Crystal  System  Functional  Remark  Result
(010)-oriented monoclinic HfO<sub>2</sub> between two (001)-oriented TiN electrodes with O added at an areal density of 7.5 nm⁻²  Al on Hf's site (3.4 Å into the monoclinic HfO2(010) from the electrode's outer plane; nearest its centre are Al at 0.0 Å, O at 1.8 Å and O at 1.8 Å) in a stack  PBEsol on r2SCAN geometries  atoms' shifts narrowly missed their lab check; one small model of the interface  defect-induced O 1s XPS binding energy shift in the initial-state approximation, averaged over 2 atoms located 1.8 Å from the center of the defect -0.22 eV; initial-state O 1s BE shift due to the defect for the atom with the 3rd highest of 3 distinct values 1.9 Å from its center -0.11 eV; defect-induced O 1s BE shift without final-state effects (one atom 1.9 Å from the defect center, 2nd highest signed value of the 3 site types there) 0.00 eV; initial-state contribution to the defect-induced O 1s binding-energy shift ΔE<sub>B</sub> of an individual atom 1.9 Å from the defect center (algebraically largest of 3 distinct shifts at that distance) 0.37 eV; defect-induced O 1s core-level binding energy shift (initial-state approximation, single atom at 3.0 Å from the defect centre, lower-valued of 2 groups there) -0.04 eV; defect-induced initial-state O 1s binding-energy shift for one atom 3.0 Å from the defect center (higher-valued of 2 site types at that distance) 0.23 eV
SiO<sub>2</sub>/Si(001) (model 3)  Si dangling bond (backed by three O) (charge +1; 3.3 Å into the amorphous SiO2 from the interface; nearest its centre are Si at 0.0 Å, O at 1.5 Å and O at 1.6 Å) in a stack  PBEsol on HSE06 geometries  atoms' shifts narrowly missed their lab check; one small model of the interface  defect-induced initial-state ΔE<sub>B</sub>(O 1s) for one atom at a distance of 3.4 Å from the defect center 0.62 eV; defect-induced initial-state ΔE<sub>B</sub>(O 1s) for one atom at a distance of 3.5 Å from the defect center 0.89 eV; defect-induced initial-state ΔE<sub>B</sub>(O 1s) for one atom at a distance of 3.6 Å from the defect center 0.88 eV; defect-induced O 1s core-level binding energy shift (initial-state approximation, single atom at 3.8 Å from the defect centre, lower-valued of 2 groups there) 0.39 eV; defect-induced initial-state O 1s binding-energy shift for one atom 3.8 Å from the defect center (higher-valued of 2 site types at that distance) 0.90 eV; defect-induced initial-state ΔE<sub>B</sub>(O 1s) for one atom at a distance of 3.9 Å from the defect center 0.69 eV
monoclinic HfO2(001) on amorphous SiO2  O vacancy (charge -2; 1.8 Å into the monoclinic HfO2 from the interface; nearest its centre are Hf at 1.9 Å, Hf at 2.0 Å and Hf at 2.1 Å) in a stack  PBEsol on HSE06 geometries  atoms' shifts narrowly missed their lab check; one small model of the interface  defect-induced initial-state ΔE<sub>B</sub>(O 1s) for one atom at a distance of 2.8 Å from the defect center -0.47 eV; defect-induced initial-state ΔE<sub>B</sub>(O 1s) for one atom at a distance of 2.9 Å from the defect center -0.34 eV; defect-induced O 1s core-level binding energy shift (initial-state approximation, single atom at 3.1 Å from the defect centre, lower-valued of 2 groups there) -0.62 eV; defect-induced initial-state O 1s binding-energy shift for one atom 3.1 Å from the defect center (higher-valued of 2 site types at that distance) -0.41 eV; defect-induced initial-state ΔE<sub>B</sub>(O 1s) for one atom at a distance of 3.2 Å from the defect center -0.18 eV; defect-induced initial-state ΔE<sub>B</sub>(O 1s) for one atom at a distance of 3.4 Å from the defect center -0.46 eV